First-principles data

Formula & Symmetry & Case & Method & Remark & Isotropic ²⁹Si hyperfine coupling a [MHz] & Axial ²⁹Si hyperfine coupling b (A∥ = a + 2b) [MHz] \\
\hline
Si-I & - & Zn$_{Si}$-F$_{i}$, charge 0, spin 1/2, about Cs symmetry, nucleus: Si with 3 Si at 2.32 to 2.34 Å and 1 Zn at 2.51 Å, with the most spin & HSE06 & the isotropic part lacks core polarization & -91.1 & -44.5 \\
4H-SiC & P63mc & interstitial C next to interstitial C, 4H polytype, charge +1, spin 1/2, about Cs symmetry, nucleus: Si with 4 C at 1.86 to 1.89 Å, 2.8 Å from the atom with the most spin & DD-PBE0 on HSE06 geometries & the isotropic part lacks core polarization & -34.4 & -4.51 \\